Calculated properties

Task: estimate the PBEsol on rescaled r²SCAN geometries result for Si on one Ru site paired with Cl displaced from the center of a second, vacant Ru site in hexagonal Ru (P63/mmc, #194) (cell with 96 lattice sites, actual separation 3.16 Å, nominal site separation 2.65 Å, no bridging host atom, Cl 3-fold coordinated to Ru) (remark: the same calculation in r2SCAN missed its lab check on indium's pairs in Cu and Ag; may include binding to the vacancy beside Cl; the interaction reaches far, so further shells and periodic images may matter).
Answer: E_bind (> 0 attractive, < 0 repulsive) 0.328 eV

Task: estimate the PBEsol on rescaled r²SCAN geometries result for the substitutional-interstitial Co-O pair (Co on the Al site) in cubic Al (Fm-3m, #225) (108 atoms in the defect-free supercell) (remark: not checked against measurements; too high if the lone guest has a lower state with a moment; may not be converged with the k-mesh).
Answer: E_bind for the most energetically favourable geometry found (positive if bound) 0.027 eV